gas-phase reaction RuI3 → RuI2 + I | a collision-limit estimate on PBE0-D3(BJ) (remark: not checked against measurements; spin-orbit coupling is treated only roughly) | log10 of an upper bound on the high-pressure rate constant in s⁻¹ (200 °C): -2.9 | log10 of an upper bound on the high-pressure rate constant in s⁻¹ (300 °C): 0.3 | log10 of an upper bound on the high-pressure rate constant in s⁻¹ (400 °C): 2.5
gas-phase reaction ScCp2(NEtMe) → ScCp2 + NEtMe | a collision-limit estimate on ωB97M(2)//PBE0-D3(BJ) (remark: not checked against measurements) | log10 of an upper bound on the high-pressure rate constant in s⁻¹ (200 °C): -15.1 | log10 of an upper bound on the high-pressure rate constant in s⁻¹ (300 °C): -8.9 | log10 of an upper bound on the high-pressure rate constant in s⁻¹ (400 °C): -4.5
gas-phase reaction BH3(NCMe) → BH3 + MeCN, NCMe: acetonitrile | a collision-limit estimate on ωB97M(2)//PBE0-D3(BJ) (remark: not checked against measurements) | log10 of an upper bound on the high-pressure rate constant in s⁻¹ (200 °C): 8.1 | log10 of an upper bound on the high-pressure rate constant in s⁻¹ (300 °C): 9.6 | log10 of an upper bound on the high-pressure rate constant in s⁻¹ (400 °C): 10.7
gas-phase reaction [Y(nPr)3]2 → 2 Y(nPr)3 | a collision-limit estimate on ωB97M-V//PBE0-D3(BJ) (remark: not checked against measurements) | log10 of an upper bound on the high-pressure rate constant in s⁻¹ (200 °C): -3.1 | log10 of an upper bound on the high-pressure rate constant in s⁻¹ (300 °C): 0.8 | log10 of an upper bound on the high-pressure rate constant in s⁻¹ (400 °C): 3.5
gas-phase reaction GaMe2(NEt2) → GaMe(NEt2) + Me | a collision-limit estimate on ωB97M(2)//PBE0-D3(BJ) (remark: not checked against measurements) | log10 of an upper bound on the high-pressure rate constant in s⁻¹ (200 °C): -17.5 | log10 of an upper bound on the high-pressure rate constant in s⁻¹ (300 °C): -11.2 | log10 of an upper bound on the high-pressure rate constant in s⁻¹ (400 °C): -6.8
gas-phase reaction PtBr3 → PtBr2 + Br | a collision-limit estimate on ωB97M-V//PBE0-D3(BJ) (remark: not checked against measurements; spin-orbit coupling is treated only roughly) | log10 of an upper bound on the high-pressure rate constant in s⁻¹ (200 °C): 0.0 | log10 of an upper bound on the high-pressure rate constant in s⁻¹ (300 °C): 2.6 | log10 of an upper bound on the high-pressure rate constant in s⁻¹ (400 °C): 4.4
gas-phase reaction HfCp2(OEt)2 → HfCp2(OEt) + OEt | a collision-limit estimate on r2SCAN-D4//PBE0-D3(BJ) (remark: not checked against measurements) | log10 of an upper bound on the high-pressure rate constant in s⁻¹ (200 °C): -22.8 | log10 of an upper bound on the high-pressure rate constant in s⁻¹ (300 °C): -15.1 | log10 of an upper bound on the high-pressure rate constant in s⁻¹ (400 °C): -9.8
the gas-phase reaction Be(OiPr)2 → Be(OiPr) + OiPr | a collision-limit estimate on r2SCAN-D4//PBE0-D3(BJ) (remark: not checked against measurements) | log10 of an upper bound on the high-pressure rate constant in s⁻¹ (200 °C): -34.4 | log10 of an upper bound on the high-pressure rate constant in s⁻¹ (300 °C): -25.0 | log10 of an upper bound on the high-pressure rate constant in s⁻¹ (400 °C): -18.4
gas-phase reaction GaH2(NEtMe) → GaH(NEtMe) + H | a collision-limit estimate on r2SCAN-D4//PBE0-D3(BJ) (remark: not checked against measurements) | log10 of an upper bound on the high-pressure rate constant in s⁻¹ (200 °C): -20.0 | log10 of an upper bound on the high-pressure rate constant in s⁻¹ (300 °C): -13.6 | log10 of an upper bound on the high-pressure rate constant in s⁻¹ (400 °C): -9.1
the gas-phase reaction AlF3(NH3) → AlF3 + NH3 | a collision-limit estimate on PBE0-D3(BJ) (remark: not checked against measurements) | log10 of an upper bound on the high-pressure rate constant in s⁻¹ (200 °C): -1.3 | log10 of an upper bound on the high-pressure rate constant in s⁻¹ (300 °C): 1.9 | log10 of an upper bound on the high-pressure rate constant in s⁻¹ (400 °C): 4.1
gas-phase reaction [BH2F]2 → 2 BH2F | a collision-limit estimate on ωB97M-V//PBE0-D3(BJ) (remark: not checked against measurements) | log10 of an upper bound on the high-pressure rate constant in s⁻¹ (200 °C): 11.8 | log10 of an upper bound on the high-pressure rate constant in s⁻¹ (300 °C): 12.9
the gas-phase reaction SiMe3(hmds) → SiMe3 + hmds, hmds: bis(trimethylsilyl)amido | a collision-limit estimate on r2SCAN-D4//PBE0-D3(BJ) (remark: not checked against measurements) | log10 of an upper bound on the high-pressure rate constant in s⁻¹ (200 °C): -24.0 | log10 of an upper bound on the high-pressure rate constant in s⁻¹ (300 °C): -16.0 | log10 of an upper bound on the high-pressure rate constant in s⁻¹ (400 °C): -10.4